Computed values

monoclinic SbB3P3As (Cm)
functional: LAK
density of states within about 0.2 eV of the Fermi level: 0.139 states/eV per atom

orthorhombic Ga3PtY4 (Imm2), pressurized to 2 GPa
functional: r2SCAN+SOC
density of states within about 0.2 eV of the Fermi level: 0.611 states/eV per atom

tetragonal FeLuSi (P4/nmm)
functional: HSE06
density of states within about 0.2 eV of the Fermi level: 0.497 states/eV per atom
shear modulus (Hill average): 76.24 GPa
Young's modulus (Hill average): 187.2 GPa
elastic constant C11: 267.6 GPa
elastic constant C12: 65.97 GPa
elastic constant C13: 62.13 GPa

tetragonal Ga2Rh4VMg (P4/mmm)
functional: r2SCAN
density of states within about 0.2 eV of the Fermi level: 0.430 states/eV per atom
spin polarisation near the Fermi level: 56.27 %
largest spin moment on one atom: 1.080 μB

rhombohedral Nb2Ti2C3 (R-3m)
functional: r2SCAN
density of states within about 0.2 eV of the Fermi level: 0.460 states/eV per atom

rhombohedral TaS2 (R-3m)
functional: r2SCAN+rVV10
density of states within about 0.2 eV of the Fermi level: 0.502 states/eV per atom
mean Fermi velocity: 5.335 10⁵ m/s

Mn3PtNi4 (I4/mmm)
functional: r2SCAN
density of states within about 0.2 eV of the Fermi level: 0.599 states/eV per atom
spin polarisation near the Fermi level: -13.98 %
largest spin moment on one atom: 3.684 μB

Sn5SiC4 (Cm)
functional: PBEsol
density of states within about 0.2 eV of the Fermi level: 0.342 states/eV per atom

AuSe2Br6 (P-1), at 1 GPa
functional: rev-vdW-DF2
density of states within about 0.2 eV of the Fermi level: 0.313 states/eV per atom

cubic Ta6GeSb (Pm-3)
functional: PBEsol
density of states within about 0.2 eV of the Fermi level: 0.898 states/eV per atom
shear modulus (Hill average): 74.87 GPa
Young's modulus (Hill average): 200.0 GPa
elastic constant C11: 356.4 GPa
elastic constant C12: 126.4 GPa
elastic constant C44: 55.80 GPa

tetragonal CuAg (P4/mmm), uniaxial strain ∥ [100]: -1%
functional: r2SCAN
density of states within about 0.2 eV of the Fermi level: 0.273 states/eV per atom
energy relative to the unstrained cell: 0.406 meV/atom
uniaxial stress, positive in tension: -0.800 GPa

trigonal Al2PdPt3Y2 (P3m1)
functional: PBEsol
density of states within about 0.2 eV of the Fermi level: 0.517 states/eV per atom

orthorhombic AuGe4 (Ccce)
functional: PBEsol
remark: doubtful: the k-mesh, or the interpolation on it, may be too coarse
density of states within about 0.2 eV of the Fermi level: 0.405 states/eV per atom

tetragonal Fe4CrV5 (P4/mmm)
functional: rVV10
density of states within about 0.2 eV of the Fermi level: 1.117 states/eV per atom
spin polarisation near the Fermi level: 57.24 %
shear modulus (Hill average): 75.79 GPa
Young's modulus (Hill average): 203.5 GPa
elastic constant C11: 319.9 GPa
elastic constant C12: 158.6 GPa

tetragonal AlAg2MgBa (I-4m2), uniaxial strain ∥ [110]: +1%
functional: HSE12
density of states within about 0.2 eV of the Fermi level: 0.383 states/eV per atom

monoclinic PdPt2CoSi4 (Pm)
functional: LDA
density of states within about 0.2 eV of the Fermi level: 0.260 states/eV per atom

hexagonal GaFeU (P-62m), uniaxial strain ∥ [0001]: +2.4%
functional: r2SCAN
remark: doubtful
density of states within about 0.2 eV of the Fermi level: 1.222 states/eV per atom
spin polarisation near the Fermi level: 47.65 %
largest spin moment on one atom: 2.091 μB

hexagonal InFe2N (P6_3/mmc)
functional: v2-sregTM
density of states within about 0.2 eV of the Fermi level: 0.319 states/eV per atom
spin polarisation near the Fermi level: -13.01 %
largest spin moment on one atom: 0.888 μB

CrRu2MoN4 (P-3m1)
functional: TASK
density of states within about 0.2 eV of the Fermi level: 0.926 states/eV per atom

rhombohedral Sn2PSe2 (R-3m), uniaxial strain ∥ [11-20]: +1.6%
functional: MS0
density of states within about 0.2 eV of the Fermi level: 0.221 states/eV per atom

rhombohedral V5C4N (R-3m), same cell size and shape as Nb5C4N
functional: PBEsol
density of states within about 0.2 eV of the Fermi level: 0.733 states/eV per atom
spin polarisation near the Fermi level: 12.52 %
largest spin moment on one atom: 0.413 μB

monoclinic Al2PtTi (P2_1/m)
functional: BEEF-vdW
density of states within about 0.2 eV of the Fermi level: 0.548 states/eV per atom

orthorhombic Bi2GaZr2Hf4 (Amm2)
functional: SCAN+rVV10
density of states within about 0.2 eV of the Fermi level: 0.340 states/eV per atom

tetragonal NiCo2Mn (P4/mmm)
functional: PBEsol+SOC
density of states within about 0.2 eV of the Fermi level: 1.451 states/eV per atom
largest spin moment on one atom: 2.107 μB
largest orbital moment on one atom, in size: 0.016 μB

hexagonal GaCo3Ge2 (P6/mmm)
functional: HSE03
density of states within about 0.2 eV of the Fermi level: 0.233 states/eV per atom
spin polarisation near the Fermi level: -21.83 %
largest spin moment on one atom: 0.482 μB

tetragonal Mo4W5Ta (P4/mmm), -1.5% (001) biaxial strain
functional: PBEsol
remark: doubtful
density of states within about 0.2 eV of the Fermi level: 0.558 states/eV per atom

tetragonal AlNi7Ge2 (I4/mmm)
functional: LDA
density of states within about 0.2 eV of the Fermi level: 0.428 states/eV per atom

cubic Pt3Mo (Pm-3m), +1.5% biaxial (001) strain at constant perpendicular cell length
functional: HSE06
density of states within about 0.2 eV of the Fermi level: 0.556 states/eV per atom
spin polarisation near the Fermi level: 72.27 %
largest spin moment on one atom: 1.956 μB
energy relative to the unstrained cell: 11.85 meV/atom
mean in-plane stress, positive in tension: 7.940 GPa

B2 RuGa (Pm-3m), +0.75% biaxial strain in the (001) plane
functional: TM
density of states within about 0.2 eV of the Fermi level: 0.879 states/eV per atom
mean Fermi velocity: 4.864 10⁵ m/s
energy relative to the unstrained cell: 1.664 meV/atom
mean in-plane stress, positive in tension: 2.477 GPa

TiGe3 (Cmcm)
functional: AM05
density of states within about 0.2 eV of the Fermi level: 0.398 states/eV per atom

TaMoC2 (P-6m2), +6.75% shear strain between [0001] and [11-20]
functional: HSE06
density of states within about 0.2 eV of the Fermi level: 0.360 states/eV per atom
mean Fermi velocity: 5.174 10⁵ m/s

cubic Fe (Fm-3m), under +1.2% shear between [001] and [110]
functional: r2SCAN
density of states within about 0.2 eV of the Fermi level: 0.781 states/eV per atom
mean Fermi velocity: 4.029 10⁵ m/s
spin polarisation near the Fermi level: -68.58 %
largest spin moment on one atom: 2.561 μB
energy relative to the unstrained cell: 296.8 meV/atom
observed: unstrained Fe (fcc, Fm-3m): ordered moment 0.7 μB (for Fe, metastable fcc phase)